Simulation summary

HSE06 ΔSCF on r2SCAN+rVV10 geometries gives a C atom (in a molecule with no bond to the surface; bonded to 3 H and C; 1.4 Å below the adsorbate-free surface's top heavy atom) of intact adsorbed acetylacetone (enol) on α-cristobalite SiO2(101) with 2.4 OSiMe3 and 2.4 OH per nm² (coverage 0.61 per nm²) (remark: not checked against measurements; one of several forms of this termination; at best metastable, as a reacted form is lower) a core-level C 1s binding-energy shift (relative to C bonded to 3 H and C in gaseous Hacac, 1.50 Å from its heavy neighbour) of -1.18 eV.
PBEsol ΔSCF on r2SCAN+rVV10 geometries gives a C atom (in C2H6Al; bonded to 3 H and Al, and to Ru of the surface) of the adsorbed product of the step AlMe3 → AlMe2* + Me* on clean Ru(0001) (adsorption density 0.99 nm⁻²) (remark: not checked against measurements; the product may have lower forms) a core-level C 1s binding-energy shift (relative to C bonded to 3 H and Al in gaseous AlMe3, after adding the adsorbate-free surface's work function) of -0.71 eV.
r2SCAN ΔSCF on r2SCAN+rVV10 geometries predicts that a C atom (in C5H13O2Si; bonded to 3 H and O; one of 2 alike) of the adsorbed product of the step O-H* + Si(nPr)(OMe)3 → O-Si(nPr)(OMe)2* + MeOH on hydroxylated monoclinic HfO2(-111), with 2.3 terminal OH and 2.3 bridging OH per nm² (coverage 0.76 per nm²) (remark: not checked against measurements; the product may have lower forms) has a core-level C 1s binding-energy shift (relative to C bonded to 3 H and O in gaseous Si(nPr)(OMe)3) of -1.01 eV, an initial-state part of the C 1s shift (relative to C bonded to 3 H and O in gaseous Si(nPr)(OMe)3) of 0.24 eV and a final-state (screening) part of the C 1s shift (relative to C bonded to 3 H and O in gaseous Si(nPr)(OMe)3) of -1.25 eV.
r2SCAN ΔSCF on r2SCAN+rVV10 geometries predicts that a C atom (bonded to O and Co; C-O 1.15 Å, C-Co 1.73 Å) of intact adsorbed CoCp(CO)2 on a-Al$_{2}$O$_{3}$ with F coverage of 7.2 nm⁻² (adsorption density 0.90 nm⁻²) (remark: not checked against measurements; one small patch, and a learned potential made the glass; the surface is metastable, as it has a lower form; a bond of the surface opens) has a core-level C 1s binding-energy shift (relative to C bonded to O and Co in gaseous CoCp(CO)2) of 0.67 eV, an initial-state part of the C 1s shift (relative to C bonded to O and Co in gaseous CoCp(CO)2) of 1.39 eV and a final-state (screening) part of the C 1s shift (relative to C bonded to O and Co in gaseous CoCp(CO)2) of -0.72 eV.
r2SCAN ΔSCF predicts that a C–C defect pair (C$_\text{N}$–C$_\text{Si}$) in beta-Si$_{3}$N$_{4}$ (charge +1, on the N site with 3 Si at 1.73 Å, atom: C with 3 N at 1.50 to 1.55 Å and 1 C at 1.68 Å, part of the defect) (remark: such values missed their lab check) has a core-level C 1s binding-energy shift (relative to C on Si's site at charge 0) of -0.20 eV, an initial-state part of the C 1s shift (relative to C on Si's site at charge 0) of -0.07 eV and a final-state (screening) part of the C 1s shift (relative to C on Si's site at charge 0) of -0.13 eV.
r2SCAN ΔSCF on r2SCAN+rVV10 geometries predicts that a C atom (in C2H6N; bonded to 3 H and N; one of 4 alike) of reacted Sn(NMe2)4 (split into C4H12Cl2N2Sn (with Cl2 from the slab, with no bond to the surface) and 2 × C2H6N (on Si)) on 2×1-reconstructed Si(100) slab with both atoms of every dimer singly Cl-terminated (adsorption density 0.85 nm⁻²) (remark: not checked against measurements; other products may be lower) has a core-level C 1s binding-energy shift (relative to C bonded to 3 H and N in gaseous Sn(NMe2)4) of -0.64 eV, an initial-state part of the C 1s shift (relative to C bonded to 3 H and N in gaseous Sn(NMe2)4) of 0.91 eV and a final-state (screening) part of the C 1s shift (relative to C bonded to 3 H and N in gaseous Sn(NMe2)4) of -1.55 eV.
PBEsol ΔSCF on r2SCAN+rVV10 geometries predicts that a C atom (bonded to 3 H and Pt; one of 3 alike) of intact adsorbed Pt(MeCp)Me3 on bare amorphous InGaZnO$_{4}$ substrate (adsorption density 0.86 nm⁻²) (remark: not checked against measurements; one small patch, and a learned potential made the glass) has a core-level C 1s binding-energy shift (relative to C bonded to 3 H and Pt in gaseous Pt(MeCp)Me3) of 0.61 eV.
PBEsol ΔSCF on r2SCAN+rVV10 geometries predicts that a C atom (bonded to 2 O, and to Co of the surface) of intact adsorbed CO2 on bare CoSi2(111), ending in a Si-Co-Si trilayer (coverage 0.91 per nm²) (remark: not checked against measurements) has a core-level C 1s binding-energy shift (relative to C bonded to 2 O in gaseous CO2, after adding the adsorbate-free surface's work function) of -5.51 eV.
PBEsol ΔSCF on r2SCAN+rVV10 geometries predicts that a C atom (bonded to 3 H and C) of intact adsorbed BuOH on Mo(110) slab with a p(2×1) array of O adatoms in threefold-coordinated hollows (½ monolayer) (adsorption density 0.89 nm⁻²) (remark: not checked against measurements; the hole is probably overscreened in this small cell) has a core-level C 1s binding-energy shift (relative to C bonded to 3 H and C in gaseous BuOH, after adding the adsorbate-free surface's work function) of -0.25 eV.
PBEsol ΔSCF on r2SCAN+rVV10 geometries gives a C atom (in C6H18N3Zr; bonded to 3 H and N; one of 6 alike) of the adsorbed product of the step Si-H* + Zr(NMe2)4 → Si-Zr(NMe2)3* + HNMe2 on Si$_{0.5}$Ge$_{0.5}$(100)-(2×1):H with one H per dimer atom (adsorption density 0.82 nm⁻²) (remark: not checked against measurements; one random arrangement of the alloy; the product may have lower forms) a core-level C 1s binding-energy shift (relative to C bonded to 3 H and N in gaseous Zr(NMe2)4) of -0.11 eV.
RPBE ΔSCF on r2SCAN+rVV10 geometries gives a C atom (bonded to O and Cr; one of 2 alike) of intact adsorbed Cr(CO)6 on clean (110) surface of RuAl (adsorption density 1.00 nm⁻²) (remark: not checked against measurements; at best metastable, as a reacted form is lower) a core-level C 1s binding-energy shift (relative to C bonded to O and Cr in gaseous Cr(CO)6, after adding the adsorbate-free surface's work function) of -3.15 eV.
PBEsol ΔSCF on r2SCAN+rVV10 geometries predicts that a C atom (in C10H9ClHf; bonded to 2 C and Hf, and to 2 W of the surface) of reacted HfCp2Cl2 (split into C10H9ClHf (on W), H (on W) and Cl (on W)) on bare W(110) (coverage 0.88 per nm²) (remark: not checked against measurements; other products may be lower) has a core-level C 1s binding-energy shift (relative to C bonded to H, 2 C and Hf in gaseous HfCp2Cl2, after adding the adsorbate-free surface's work function) of -1.12 eV.